crystal	space group	functional	lowest optical phonon at the zone centre (negative if imaginary) [cm⁻¹]
rhombohedral RhPdSe₃	R-3	PET-OMAD-S (machine-learned potential)	98.65
rhombohedral Cu₂NiBa	R3m	SevenNet-0 (machine-learned potential)	53.77